Calculated properties

A Sn substitutional on Mg (13-fold site) in Mg2Ga [P-62c] (4.17% Sn) was studied in r2SCAN meta-GGA, where its density of states N(E) averaged over approximately EF ± 0.4 eV equals 0.323 states/eV per atom. Within GGA-PBEsol, a Cu substitutional on Sn in PbSn2HgTe4 [Pmmm] (1 in 8) is found to have a density of states N(E) averaged over approximately EF ± 0.4 eV of 0.345 states/eV per atom. Within r2SCAN meta-GGA, In substituting for Ga (3-fold site) in Sr6Ga5N [R-3c] (1 in 10) is found to have a lattice parameter a of 7.575 Å, a c-axis length of 40.59 Å, a doped-site bond distance d_avg, averaged over the 3 nearest neighbours of 2.862 Å and an atomic volume change ΔΩ/Ω0 of 1.511 %. Within HSE06 hybrid DFT, a neutral Sc-site vacancy (8-fold site) in Sc3Cu2Al [P4/mmm] (24-atom cell) is found to have a density of states N(E) averaged over approximately EF ± 0.4 eV of 0.497 states/eV per atom.